First-principles data

When Zr2Ti2SiGe in Imma is calculated with DFT (LDA) (remark: doubtful: it includes the strain energy of another functional's geometry), the formation enthalpy is -0.81 eV/atom. When SrAg<sub>2</sub>PbCl<sub>6</sub> in #148 (+1.5% [1-100] uniaxial strain) is calculated with DFT (LDA) (remark: without LO-TO splitting), the ω<sub>max</sub>(Γ) is 249 cm⁻¹. We ran hybrid DFT (HSE06) on hexagonal OsB and found that its theoretical energy band gap is 0.00 eV. We ran hybrid DFT (HSE06) on ordered GeS<sub>0.25</sub>Se<sub>0.5</sub>Te<sub>0.25</sub> in #160 (remark: doubtful: it includes the strain energy of another functional's geometry) and found that its formation enthalpy is -0.12 eV/atom. When WVTe<sub>4</sub> in #38 is calculated with r2SCAN+rVV10 (remark: doubtful: the gap is so narrow that the bands may be crossed or inverted), the theoretical energy band gap is 0.07 eV. We ran DFT (PBEsol) on RuPd5GeSi2 in Amm2 and found that its compression modulus is 196 GPa. We ran hybrid DFT (HSE06) on LiZrSe<sub>2</sub> in #164 (remark: without LO-TO splitting) and found that its ω<sub>max</sub>(Γ) is 324 cm⁻¹. We ran EAM (force field) on Ta<sub>2</sub>TiCo<sub>9</sub> in #164 (-1.5% biaxial strain parallel to (0001)) and found that its V/N is 12.2 Å3/atom. We ran DFT (PBEsol) on MgHfPt<sub>2</sub> in #225 and found that its single-crystal elastic constant C44 is 74.52 GPa, its ν<sub>VRH</sub> is 0.384, its longitudinal wave speed c<sub>L</sub> in a polycrystal is 3.964 km s⁻¹, its transverse sound velocity v<sub>t</sub> of the polycrystalline aggregate is 1.719 km s⁻¹ and its Debye temperature derived from elastic moduli is 226.1 K. When ScNb2B4 in Immm is calculated with DFT (LDA), the V/N is 10.4 Å3/atom. When YPdAg<sub>4</sub> in #216 is calculated with vdW-DF2, the V/N is 21.2 Å3/atom. When Ti<sub>3</sub>Mo<sub>2</sub> in #166 (-1% biaxial strain parallel to (0001)) is calculated with hybrid DFT (HSE06), the V/N is 16.0 Å3/atom. When Cs<sub>2</sub>ThSnS<sub>4</sub> in #10 is calculated with OFR2, the V/N is 30.6 Å3/atom. When CuGaTeS in #9 is calculated with PET-MAD-S 1.6 (machine-learned potential), the compression modulus is 64 GPa. When RbK₂Cu₃As₂ in No. 166 is calculated with DFT (PBEsol), the single-crystal elastic constant C33 is 49.33 GPa, the single-crystal elastic constant C44 is 18.55 GPa, the ν<sub>VRH</sub> is 0.274, the longitudinal wave speed c<sub>L</sub> in a polycrystal is 3.300 km s⁻¹, the transverse sound velocity v<sub>t</sub> of the polycrystalline aggregate is 1.840 km s⁻¹ and the Debye temperature derived from elastic moduli is 210.4 K. When RbNaPtH<sub>2</sub> in #160 is calculated with MACE-MPA-0+D3(BJ) (machine-learned potential), the single-crystal elastic constant C44 is 1.10 GPa, the ν<sub>VRH</sub> is 0.449, the longitudinal wave speed c<sub>L</sub> in a polycrystal is 2.261 km s⁻¹, the transverse sound velocity v<sub>t</sub> of the polycrystalline aggregate is 0.690 km s⁻¹ and the Debye temperature derived from elastic moduli is 81.96 K. When rhombohedral Al<sub>4</sub>C<sub>3</sub> (-2% biaxial strain parallel to (10-10)) is calculated with DFT (r2SCAN), the elastic strain energy is 11.39 meV per atom and the ⟨σ<sub>∥</sub>⟩ (tension positive) is -8.184 GPa. When YPt<sub>3</sub>P in #99 is calculated with optB86b-vdW, the lowest optical phonon frequency at Γ (imaginary shown as negative) is 74.01 cm⁻¹. We ran DD-RSH-CAM on ordered Cs<sub>0.5</sub>K<sub>0.5</sub>NaTe in #99 and found that its theoretical energy band gap is 3.49 eV. When HfSnO4 in C2/c is calculated with hybrid DFT (HSE06), the theoretical energy band gap is 4.93 eV. We ran DFT (r2SCAN) on Al<sub>6</sub>P<sub>3</sub>As<sub>2</sub>Sb in #25 and found that its D<sub>calc</sub> is 3.217 g cm⁻³, its average distance from each atom to its closest neighbor is 2.431 Å, its length of lattice vector a is 4.002 Å, its b lattice parameter is 4.002 Å, its c lattice constant is 16.97 Å and its mean Al-site bond distance (CN = 4) is 2.452 Å. We ran PET-OMAD-S (machine-learned potential) on MgTiIrTl in #216 and found that its V/N is 16.8 Å3/atom. We ran DFT (r2SCAN) on hexagonal diamond Si in #194 (+3% shear, axes [1-100] and [0001]) and found that its elastic strain energy is 3.020 meV per atom and its shear stress component is 1.599 GPa. When NiAuIn in #74 (uniaxial ε_[010] = +3%, ε<sub>⊥</sub> = 0) is calculated with DFT (r2SCAN), the near-Fermi-level density of states (DOS, window half-width ≈ 0.2 eV) is 0.406 states/eV per atom, the elastic strain energy is 6.611 meV per atom and the uniaxial stress (tension positive) is 3.799 GPa. We ran r2SCAN+SOC on TaTi<sub>3</sub>C<sub>2</sub> in #6 and found that its near-Fermi-level density of states (DOS, window half-width ≈ 0.2 eV) is 0.691 states/eV per atom. When ordered Cs<sub>0.5</sub>Na<sub>0.5</sub>MgSb<sub>0.25</sub>As<sub>0.75</sub> in #107 is calculated with r2SCAN+rVV10, the direction-averaged hole mass m<sub>h</sub> (harmonic mean) is 0.583 m_e. We ran DFT (PBEsol) on NiAs-type AlAs (-2.4% biaxial strain parallel to (0001)) (remark: doubtful) and found that its elastic strain energy is 10.16 meV per atom. When SrO in #194 (wurtzite starting geometry) is calculated with DSH, the theoretical energy band gap is 5.80 eV. Experimentally, SrO (Fm-3m) has a band gap of 5.8 eV. We ran rVV10 on BaBi2O4 in R-3m and found that its direction-averaged hole mass m<sub>h</sub> (harmonic mean) is 1.106 m_e. When Pt<sub>3</sub>Rh in #194 is calculated with AM05 (remark: doubtful: it includes the strain energy of another functional's geometry), the formation enthalpy is 0.07 eV/atom. We ran DFT (PBEsol) on Ir2ZnAl in P4/mmm and found that its Debye temperature derived from elastic moduli is 395.9 K. When ordered Ta<sub>0.5</sub>Nb<sub>0.5</sub>Ru<sub>3</sub> in #123 is calculated with HISS+SOC, the V/N is 14.1 Å3/atom.